Task: estimate the r2SCAN+rVV10 result for CsVS₂ in No. 15 (T = 600 K).
Answer: median velocity of phonons carrying heat along the best-conducting direction 2.2 km/s and median relaxation time of heat-carrying phonons along the highest-κ direction 1.2 ps